Calculated properties

Within r2SCAN+SOC, a neutral native Sr interstitial in triclinic Ga2LaSr (P-1) (32-atom cell) is found to have an electronic density of states near the Fermi level (within about 0.4 eV) of 0.618 states/eV per atom.